DFT results

alpha-Zn3P2 (#137), [100] axis strained by +1.6%, remaining dimensions unchanged; PBE (remark: doubtful: the gap is so narrow that the bands may be inverted); m_e*: 0.14 m_0
inverse spinel MgGa2O4 (#74), [001] axis strained by +2.25%, remaining dimensions unchanged; PBE (remark: doubtful: the differences between the cells may be largely numerical noise or rounding); m_e*: 0.25 m_0
Cs2Sn2Cl5Br (Cmmm); PBEsol; m_e*: 0.11 m_0
Na3Li3CdBr8 (#12), (100) in-plane biaxial strain of +1.5%, no out-of-plane cell relaxation; PBEsol; m_e*: 0.38 m_0
CdZn2In2O6 (#160); r²SCAN; m_e*: 0.16 m_0
cubic Rb2SnBr6, +1% equibiaxial strain in (110); RPBE; m_e*: 0.59 m_0
BN (#216); RPBE; m_e*: 0.38 m_0
monoclinic LiYO2, -1.2% equibiaxial strain in (001); vdW-DF-cx; m_e*: 0.48 m_0
C (#227); PBE (remark: doubtful: the result may have an error that comes from the set-up or the analysis); m_e*: 0.40 m_0; vs lab value: electron mass = 0.386 m_e (diamond, single crystal, conductivity, time-resolved cyclotron resonance)
BaPbSn2O6 (#123); r²SCAN; m_e*: 0.24 m_0
MgZnO2 (#59), [001] axis strained by +3.6%, remaining dimensions unchanged; r²SCAN; m_e*: 0.28 m_0
MgCd3Zn4O8 (#156), (0001) in-plane biaxial strain of +2%, no out-of-plane cell relaxation; PBEsol; m_e*: 0.09 m_0
Sc2SnO5 (Pnma); PBEsol; m_e*: 0.60 m_0
Pb2BiNbO6 (Pmm2); PBEsol; m_e*: 0.55 m_0
Y2GaAlO6 (#187); PBE; m_e*: 0.45 m_0
WMoSe4 (#187), -1% equibiaxial strain in (0001); r2SCAN+D3(BJ); m_e*: 0.51 m_0
B1 CsH; PBEsol; m_e*: 0.44 m_0
NaH2As3O9 (#2), (001) in-plane biaxial strain of +1%, no out-of-plane cell relaxation; PBEsol; m_e*: 0.51 m_0
SnZnO2 (#99), 3 GPa; optB88-vdW+U; m_e*: 0.44 m_0
CdZn4Te5 (I-4m2), -0.5% uniaxial strain along [001]; PBE; m_e*: 0.09 m_0
Hf2SnO6 (P-3m1); r2SCAN+rVV10; m_e*: 0.61 m_0
Sr2ZrHfO6 (#123); PBEsol; m_e*: 0.48 m_0
cubic AlF3; LDA; m_e*: 0.56 m_0
Sn3SSe5 (#146), -1.5% equibiaxial strain in (0001); PBE+D3(BJ); m_e*: 0.29 m_0